DFT results

formula & space group & functional & bulk modulus K [GPa] \\
\hline
ordered Ta$_{0.2}$Nb$_{0.8}$C & Immm & DFT-r2SCAN & 318 \\
Sr$_{3}$SiP$_{4}$ & Pnma & DFT-r2SCAN & 48 \\
TiMnPd$_{2}$ & I4/mmm & DFT-r2SCAN & 156 \\
Sr$_{2}$La$_{2}$MgMnO$_{8}$ & C2/m & r2SCAN+U & 141 \\